Computed values

r2SCAN predicts that AlGaAu4 in P4/mmm has a shortest Au–Au bond length of 2.72 Å, a nearest-neighbour Au–Al distance of 2.76 Å and a nearest-neighbour Au–Ga distance of 2.79 Å. r2SCAN+rVV10 predicts that PuAuBr6 in C2/m has a nearest-neighbour Au–Br distance of 2.62 Å and a nearest-neighbour Pu–Br distance of 2.68 Å. r2SCAN+rVV10 gives YHCl2 in P63/mmc a nearest-neighbour Y–H distance of 2.15 Å and a nearest-neighbour Y–Cl distance of 2.78 Å. r2SCAN predicts that WTi in Amm2 has a nearest-neighbour Ti–W distance of 2.69 Å and a shortest Ti–Ti bond length of 2.75 Å. r2SCAN gives WBaN3 in P1 a shortest N–N bond length of 1.34 Å, a nearest-neighbour W–N distance of 1.80 Å and a nearest-neighbour Ba–N distance of 2.68 Å. r2SCAN+U gives Ca2LaMoO6 in P21/c a nearest-neighbour Mo–O distance of 1.91 Å, a nearest-neighbour Ca–O distance of 2.30 Å and a nearest-neighbour La–O distance of 2.39 Å. r2SCAN gives PtNi2Co in P4/mmm a nearest-neighbour Co–Pt distance of 2.56 Å and a shortest Ni–Ni bond length of 2.56 Å. r2SCAN gives ZnHfSc in I4mm a nearest-neighbour Hf–Zn distance of 2.90 Å and a nearest-neighbour Sc–Zn distance of 2.93 Å. r2SCAN+rVV10 gives In5AgSe8 in C2 a nearest-neighbour In–Se distance of 2.55 Å and a nearest-neighbour Ag–Se distance of 2.62 Å. r2SCAN+U predicts that orthorhombic Ni3As2O8 has a nearest-neighbour As–O distance of 1.69 Å and a nearest-neighbour Ni–O distance of 2.01 Å. r2SCAN gives LaPdZn in Pnma a nearest-neighbour Pd–Zn distance of 2.69 Å and a nearest-neighbour La–Pd distance of 2.96 Å. r2SCAN+U predicts that PdFeBa2O6 in Fm-3m has a nearest-neighbour Fe–O distance of 2.00 Å, a nearest-neighbour Pd–O distance of 2.01 Å and a nearest-neighbour Ba–O distance of 2.84 Å. r2SCAN gives PtRh2V3 in Imma a nearest-neighbour V–Rh distance of 2.63 Å and a nearest-neighbour V–Pt distance of 2.67 Å. r2SCAN+rVV10 predicts that C6H6N6O3 in P2_1/m has a nearest-neighbour C–H distance of 1.09 Å, a nearest-neighbour O–N distance of 1.24 Å, a shortest N–N bond length of 1.28 Å and a nearest-neighbour C–N distance of 1.30 Å. r2SCAN predicts that Rh6Fe5Ge in P2/m has a nearest-neighbour Fe–Rh distance of 2.53 Å and a nearest-neighbour Rh–Ge distance of 2.53 Å. r2SCAN gives TlKGe2O6 in C2/c a nearest-neighbour Ge–O distance of 1.72 Å, a nearest-neighbour Tl–O distance of 2.19 Å and a nearest-neighbour K–O distance of 2.74 Å. r2SCAN+rVV10 gives Y2Rb2TeSe3 in P3m1 a nearest-neighbour Y–Se distance of 2.89 Å, a nearest-neighbour Y–Te distance of 3.06 Å and a nearest-neighbour Rb–Se distance of 3.42 Å. r2SCAN gives Pd7As2Te in I4/mmm a nearest-neighbour Pd–As distance of 2.47 Å, a shortest Pd–Pd bond length of 2.89 Å and a nearest-neighbour Pd–Te distance of 2.91 Å. r2SCAN predicts that Pa2KO5F in P4/mmm has a nearest-neighbour Pa–O distance of 2.14 Å, a nearest-neighbour Pa–F distance of 2.33 Å and a nearest-neighbour K–O distance of 2.97 Å. r2SCAN+rVV10 gives RbCuCrTe2S in P21/m a nearest-neighbour Cr–S distance of 2.38 Å, a nearest-neighbour Cu–Te distance of 2.55 Å and a nearest-neighbour Rb–S distance of 3.28 Å. r2SCAN gives In5Ir2 in C2/c a nearest-neighbour Ir–In distance of 2.68 Å. r2SCAN+rVV10 predicts that Ba5TlI5 in C2/m has a nearest-neighbour Tl–Ba distance of 3.33 Å and a nearest-neighbour Ba–I distance of 3.51 Å. r2SCAN predicts that Rb3AsF7 in P4/mbm has a nearest-neighbour As–F distance of 1.89 Å and a nearest-neighbour Rb–F distance of 2.77 Å. r2SCAN+rVV10 predicts that Ba4Sb3 in I-43d has a nearest-neighbour Ba–Sb distance of 3.51 Å. r2SCAN gives IrRh4Cr3 in I4/mmm a nearest-neighbour Cr–Rh distance of 2.65 Å and a nearest-neighbour Rh–Ir distance of 2.68 Å. r2SCAN+rVV10 predicts that C16H12Cl2CuN2O6 in P-1 has a nearest-neighbour C–Cl distance of 1.74 Å and a nearest-neighbour Cu–O distance of 1.91 Å. r2SCAN gives GaPd6La2 in P-3m1 a nearest-neighbour Pd–Ga distance of 2.51 Å and a nearest-neighbour La–Pd distance of 2.96 Å. r2SCAN+rVV10 predicts that Sn2Fr3Br7 in I4/mmm has a nearest-neighbour Sn–Br distance of 2.89 Å and a nearest-neighbour Fr–Br distance of 3.63 Å. r2SCAN predicts that K2NaV5O14·5H2O in P-1 has a nearest-neighbour O–H distance of 0.97 Å, a nearest-neighbour V–O distance of 1.59 Å, a nearest-neighbour Na–O distance of 2.31 Å and a nearest-neighbour K–O distance of 2.74 Å. r2SCAN predicts that GaPt4Si in P4/mmm has a nearest-neighbour Pt–Si distance of 2.46 Å and a nearest-neighbour Pt–Ga distance of 2.52 Å. r2SCAN+rVV10 predicts that Rb6BrCl5 in C2/m has a nearest-neighbour Rb–Cl distance of 3.23 Å and a nearest-neighbour Rb–Br distance of 3.37 Å. r2SCAN+rVV10 predicts that Rb3Ag2SnCl9 in P-3m1 has a nearest-neighbour Sn–Cl distance of 2.47 Å, a nearest-neighbour Ag–Cl distance of 2.57 Å and a nearest-neighbour Rb–Cl distance of 3.35 Å.